RPBE run on In2GaAs3 [P3m1], neutral Ga vacancy, 24-atom cell finished: calculated HOMO-LUMO gap = 0.000 eV
r²SCAN+D4 run on Al2NP [#160] finished: calculated HOMO-LUMO gap = 0.000 eV
BLYP run on NbP [#109] finished: calculated HOMO-LUMO gap = 0.000 eV
rev-vdW-DF2 run on Mo4S3Te5 [P3m1], neutral H interstitial, 36-atom cell finished: calculated HOMO-LUMO gap = 0.000 eV
HSE06 hybrid DFT run on Zn6S5Se [#156], P_{S} defect (site 1 of 5), x_P = 6.67% finished: calculated HOMO-LUMO gap = 0.000 eV
PBE0@PBE run on CaH12O6I2 [#150], S_{I} defect, 1 of 4 replaced finished: calculated HOMO-LUMO gap = 2.336 eV, net spin magnetisation per cell = 1 μ_B, maximum site-projected spin moment = 0.380 μ_B
r²SCAN+rVV10 run on ordered W0.25Mo0.75S2 [#25], neutral Mo_{i} defect, 24-atom simulation cell (remark: doubtful: the moment doesn't fit the electron count, so bands are partly filled on this k-mesh) finished: calculated HOMO-LUMO gap = 0.000 eV
GGA-PBE run on Fe3GaO6 [#146], Cd_{Ga} defect, 1 of 4 replaced (remark: doubtful) finished: calculated HOMO-LUMO gap = 0.000 eV
DFT-LDA run on Li2MgSi [#215] finished: calculated HOMO-LUMO gap = 0.192 eV
DFT-LDA run on KZn4As3 [#123] finished: calculated HOMO-LUMO gap = 0.000 eV
GGA-PBE run on Ti2Cl3Br3, Pb substituting for Ti in a sheet, 1 in 8 finished: calculated HOMO-LUMO gap = 0.000 eV
GGA-PBE run on ordered Sn0.125Si0.375Ge0.5 [#38], neutral V_{Ge} defect (next to 4 Si), -2% biaxial strain in the (001) plane, 32-atom supercell finished: calculated HOMO-LUMO gap = 0.000 eV